tetragonal Ba3SrCa12 (space group P4/mmm, tetragonal) / r2SCAN / mean Bader charge on barium atoms: 0.63 e / mean Bader charge on strontium atoms: 0.89 e / mean Bader charge on calcium atoms: -0.23 e
monoclinic Au5Ga (space group P21/m, monoclinic) / r2SCAN / mean Bader charge on gold atoms: -0.15 e / mean Bader charge on gallium atoms: 0.77 e
monoclinic Mg2Zn2As3 (space group C2/m, monoclinic) / r2SCAN / mean Bader charge on magnesium atoms: 1.64 e / mean Bader charge on zinc atoms: 0.54 e / mean Bader charge on arsenic atoms: -1.45 e
orthorhombic Ca3Ni4Si4 (space group Immm, orthorhombic) / r2SCAN / mean Bader charge on calcium atoms: 1.40 e / mean Bader charge on nickel atoms: -0.70 e / mean Bader charge on silicon atoms: -0.35 e
cubic Fr2NaPuCl6 (space group Fm-3m, cubic) / r2SCAN+U / mean Bader charge on francium atoms: 0.90 e / mean Bader charge on sodium atoms: 0.89 e / mean Bader charge on plutonium atoms: 2.05 e / mean Bader charge on chlorine atoms: -0.79 e
tetragonal SrCoF4 (space group I41/a, tetragonal) / r2SCAN+U / mean Bader charge on strontium atoms: 1.73 e / mean Bader charge on cobalt atoms: 1.52 e / mean Bader charge on fluorine atoms: -0.81 e
monoclinic Nb2Mo4Zn3C3 (space group C2/c, monoclinic) / r2SCAN / mean Bader charge on niobium atoms: 1.34 e / mean Bader charge on molybdenum atoms: 0.73 e / mean Bader charge on zinc atoms: -0.28 e / mean Bader charge on carbon atoms: -1.58 e
monoclinic K2Li2NpTe4 (space group C2/m, monoclinic) / r2SCAN+rVV10 / mean Bader charge on potassium atoms: 0.81 e / mean Bader charge on lithium atoms: 0.87 e / mean Bader charge on neptunium atoms: 1.72 e / mean Bader charge on tellurium atoms: -1.27 e
Ti4ZnIn3 (space group P4/mmm) / r2SCAN / mean Bader charge on titanium atoms: 0.92 e / mean Bader charge on zinc atoms: -1.12 e / mean Bader charge on indium atoms: -0.85 e
Mg3Mn2Al18 (space group Fd-3m) / r2SCAN / mean Bader charge on magnesium atoms: 1.51 e / mean Bader charge on manganese atoms: -2.01 e / mean Bader charge on aluminum atoms: -0.03 e
tetragonal SrNiIn3 (space group I4mm, tetragonal) / r2SCAN / mean Bader charge on strontium atoms: 1.37 e / mean Bader charge on nickel atoms: -0.66 e / mean Bader charge on indium atoms: -0.24 e
Y3Al3Cr2O12 (space group Ia-3d) / r2SCAN+U / mean Bader charge on yttrium atoms: 2.27 e / mean Bader charge on aluminum atoms: 2.55 e / mean Bader charge on chromium atoms: 1.90 e / mean Bader charge on oxygen atoms: -1.52 e
triclinic Mo3O4(PO4)3 (space group P-1, triclinic) / r2SCAN+U / mean Bader charge on molybdenum atoms: 2.85 e / mean Bader charge on phosphorus atoms: 3.90 e / mean Bader charge on oxygen atoms: -1.27 e
HfNi11P (space group C2/m) / r2SCAN / mean Bader charge on hafnium atoms: 1.87 e / mean Bader charge on nickel atoms: -0.13 e / mean Bader charge on phosphorus atoms: -0.44 e
hexagonal TiRhGe (space group P-62m, hexagonal) / r2SCAN / mean Bader charge on titanium atoms: 1.45 e / mean Bader charge on rhodium atoms: -0.91 e / mean Bader charge on germanium atoms: -0.54 e
orthorhombic LuCuB5O10 (space group Ibam, orthorhombic) / r2SCAN+U / mean Bader charge on lutetium atoms: 2.32 e / mean Bader charge on copper atoms: 1.29 e / mean Bader charge on boron atoms: 2.44 e / mean Bader charge on oxygen atoms: -1.58 e